crystal	space group	system	method	remark	result
BaMnSb2	No. 129	with the lattice vectors of SrMnSb2	DFT (PBEsol)	-	net spin moment 0.00 Bohr magnetons per atom
ordered Hf0.5Zr0.5S0.25Se1.75	No. 156	under biaxial strain of +3% in the (0001) plane	r2SCAN+rVV10	-	strain energy 19.17 meV/atom; mean in-plane stress σ_∥ (positive = tensile) 3.958 GPa
BAlPSb	No. 115	-	TASK	-	density of states within about 0.2 eV of the Fermi energy 0.092 states/eV per atom
Au2InGa2	No. 194	-	DFT (PBEsol)	-	volume per atom 19.9 A^3/atom
VCrO2	R-3m	spins parallel	DFT (PBEsol)	-	theoretical energy band gap 0.00 eV
ordered Hg0.5Mg0.5S0.75Te0.25	No. 99	-	DFT (PBEsol)	-	density of states within about 0.2 eV of the Fermi energy 0.184 states/eV per atom
Zr3PbC	No. 63	under biaxial strain of -1.6% in the (010) plane	PET-OMat-S (machine-learned potential)	-	strain energy 4.964 meV/atom; mean in-plane stress σ_∥ (positive = tensile) -2.513 GPa
ordered Hf0.5Ti0.5PdNiAl	No. 31	under biaxial strain of +2% in the (001) plane	PET-MAD-S 1.6 (machine-learned potential)	-	volume per atom 14.7 A^3/atom
ordered CdSnAs0.5Sb1.5	No. 5	under biaxial strain of -1.5% in the (100) plane	SG4	-	volume per atom 32.1 A^3/atom
FeCoPt2	P4/mmm	on the lattice of MoCoPt2	r2SCAN meta-GGA	-	net spin moment 1.47 Bohr magnetons per atom
tungsten disulfide	-	2D slab, biaxial in-plane strain ε = -1%	r2SCAN meta-GGA	without LO-TO splitting	top zone-centre optical mode 442 1/cm
Mn2Rh3Ge	No. 164	-	r2SCAN meta-GGA	-	elastic stiffness constant C13 119.0 GPa; elastic stiffness constant C33 345.5 GPa; elastic stiffness constant C44 89.40 GPa; largest local spin magnetic moment μ_spin 3.949 μ_B; m_L (most magnetic element) 0.014 μ_B; Voigt-Reuss-Hill Poisson ratio ν_VRH 0.288